Computed values

Within DFT (PBEsol), C6 Hf2 V7 [P1, No. 1] is found to have a density of states within about 0.4 eV of the Fermi level of 0.455 states/eV per atom. Pt3 Pu1 [P4/mmm, No. 123] was studied in MACE-MPA-0 (machine-learned potential) (remark: not the ground state), where its formation energy equals -0.75 eV/atom. Experimentally, Pt3 Pu1 (Pm-3m) has a formation enthalpy of -0.568 eV/atom (298 K, Knudsen effusion mass spectrometry). Co5 W1 [Cmmm, No. 65] was studied in PBEsol+DMFT, where its largest lasting moment of a d shell in the paramagnet equals 0.479 μB, its largest instantaneous moment of a d shell equals 1.529 μB and its mass enhancement of the quasiparticles equals 1.732. Ag1 Br6 Cu1 Ir1 [R3, No. 146] (-2.4% biaxial strain in the (0001) plane) was studied in DFT-LDA, where its density of states within about 0.2 eV of the Fermi level equals 1.009 states/eV per atom. Within PET-OMat-S (machine-learned potential), Co1 Mn3 Pb4 Y2 [P-4m2, No. 115] (remark: not the ground state) is found to have a lowest optical phonon at the zone centre (negative if imaginary) of -55.93 cm⁻¹. K3SeF [Pm-3m] (on the lattice of K3TeF) was studied in r2SCAN meta-GGA, where its electron effective mass equals 0.32 m_e. anatase-type SnO2 [I41/amd] was studied in DFT-LDA (remark: doubtful: it includes the strain energy of another functional's geometry), where its formation energy equals -1.92 eV/atom. In experiments on SnO2 (tetragonal, P42/mnm), the formation enthalpy is -577.63 kJ/mol (298 K). ordered AlP$_{0.5}$As$_{0.5}$ [Pmn2$_1$, No. 31] (+2.4% uniaxial strain along [010], other dimensions held) was studied in DFT (PBEsol), where its mean distance to the nearest neighbour equals 2.411 Å, its shortest distance from As to its first shell of neighbours equals 2.455 Å and its longest distance from As to its first shell of neighbours equals 2.484 Å. Within r2SCAN meta-GGA, EuCo4P3 [P4/mmm] (remark: doubtful: it includes the strain energy of another functional's geometry) is found to have a formation energy of -0.76 eV/atom. Within DFT (PBEsol), scheelite-type LuVO4 [I41/a] is found to have a theoretical band gap of 2.50 eV. When LuVO4 (I41/amd) is measured, the band gap is 3.8 eV (single crystal). La4 S1 Se2 W1 [Fmmm, No. 69] was studied in r2SCAN meta-GGA, where its theoretical band gap equals 0.00 eV. Within r2SCAN meta-GGA, Te1 Y1 [P-6m2, No. 187] is found to have a formation energy of -1.50 eV/atom. K2Na3Br5 [C2/m] was studied in HSE06 hybrid DFT, where its theoretical band gap equals 5.21 eV. Cd5 O12 V4 [C2/c, No. 15] (on the lattice of V4Mn5O12) was studied in DFT-LDA, where its magnetic moment equals 0.28 μB/atom. Within r2SCAN+rVV10, Ge14 Pb1 Si1 [P3m1, No. 156] (at 2 GPa) is found to have a density of states within about 0.4 eV of the Fermi level of 0.103 states/eV per atom. Within vdW-DF-C09, Br1 Fe1 K1 O6 [P312, No. 149] (at 5 GPa) is found to have a largest spin moment on one atom of 1.610 μB.